{"formula": "V₂PtTe₆", "sg": "C2/m, no. 12", "case": "2D form, layer count 2", "xc": "r2SCAN+D3(BJ)", "density of electronic states g(E) within roughly 0.2 eV on either side of the Fermi level [states/eV per atom]": 0.541, "spin polarization ratio near the Fermi energy [%]": 48.16, "maximum atom-resolved spin moment [μB]": 1.855}
{"formula": "PtPd5Ag4", "sg": "P4/mmm", "case": "(110) surface, 7.9 Å film", "xc": "OFR2", "density of electronic states g(E) within roughly 0.2 eV on either side of the Fermi level [states/eV per atom]": 0.807}
{"formula": "Ga₂Pd₂ScLa", "sg": "P3̄m1, no. 164", "case": "(101̄0) slab, 15.4 Å slab", "xc": "DFT-r2SCAN", "density of electronic states g(E) within roughly 0.2 eV on either side of the Fermi level [states/eV per atom]": 0.736}
{"formula": "Pd₂Mo", "sg": "Cmcm, no. 63", "case": "(1 0 0) slab, 8.2 Å slab", "xc": "DFT (LDA)", "density of electronic states g(E) within roughly 0.2 eV on either side of the Fermi level [states/eV per atom]": 1.310}
{"formula": "InAu₂Gd", "sg": "Fm3̄m, no. 225", "xc": "DFT-PBEsol", "density of electronic states g(E) within roughly 0.2 eV on either side of the Fermi level [states/eV per atom]": 0.469, "mean Fermi velocity ⟨v_F⟩ [10⁵ m/s]": 7.651, "spin polarization ratio near the Fermi energy [%]": -24.78, "maximum atom-resolved spin moment [μB]": 6.992}
{"formula": "IrRu", "sg": "Pmma, no. 51", "case": "(0 0 1) slab, 9.4 Å slab", "xc": "DFT-r2SCAN", "density of electronic states g(E) within roughly 0.2 eV on either side of the Fermi level [states/eV per atom]": 1.464}
{"formula": "RuMo₂Ti₂", "sg": "I4/mmm, no. 139", "case": "(1 1 0) slab, 6.5 Å slab", "xc": "DFT-PBEsol", "density of electronic states g(E) within roughly 0.2 eV on either side of the Fermi level [states/eV per atom]": 0.901}
{"formula": "Sc3O", "sg": "R-3c", "case": "(10-10) surface, 4.8 Å film", "xc": "DFT-PBEsol", "density of electronic states g(E) within roughly 0.2 eV on either side of the Fermi level [states/eV per atom]": 1.379}
{"formula": "LaPtPdAl2", "sg": "P4/nmm", "case": "(100) surface, 4.4 Å film", "xc": "r2SCAN+SOC", "remark": "doubtful", "density of electronic states g(E) within roughly 0.2 eV on either side of the Fermi level [states/eV per atom]": 0.487}
{"formula": "In₃CuCo", "sg": "P3m1, no. 156", "case": "(112̄0) slab, 8.8 Å slab", "xc": "vdW-DF3-opt1", "density of electronic states g(E) within roughly 0.2 eV on either side of the Fermi level [states/eV per atom]": 0.561}
{"formula": "Pt₂Ti₂Mg", "sg": "P4/mbm, no. 127", "case": "(1 0 0) slab, 11.3 Å slab", "xc": "HSE12s", "density of electronic states g(E) within roughly 0.2 eV on either side of the Fermi level [states/eV per atom]": 0.517}
{"formula": "ZnAgPtSc", "sg": "F4̄3m, no. 216", "xc": "DFT (LDA)", "density of electronic states g(E) within roughly 0.2 eV on either side of the Fermi level [states/eV per atom]": 0.509, "mean Fermi velocity ⟨v_F⟩ [10⁵ m/s]": 6.383}
{"formula": "RhIrW₂", "case": "(110) surface slab, about 8 Å thick, with nickel in place of the outermost rhodium", "xc": "DFT-PBEsol", "density of electronic states g(E) within roughly 0.2 eV on either side of the Fermi level [states/eV per atom]": 0.831}
{"formula": "Al₂Cu₂Ag₃", "sg": "R3m, no. 160", "case": "(112̄0) slab, 7.0 Å slab", "xc": "DFT (LDA)", "density of electronic states g(E) within roughly 0.2 eV on either side of the Fermi level [states/eV per atom]": 0.283}
{"formula": "HfRhAl", "sg": "Pnma", "case": "(001) surface, 11.2 Å film", "xc": "DFT-r2SCAN", "density of electronic states g(E) within roughly 0.2 eV on either side of the Fermi level [states/eV per atom]": 0.514}
{"formula": "Ir8Co", "sg": "I4/mmm", "xc": "r2SCAN+rVV10", "density of electronic states g(E) within roughly 0.2 eV on either side of the Fermi level [states/eV per atom]": 0.959}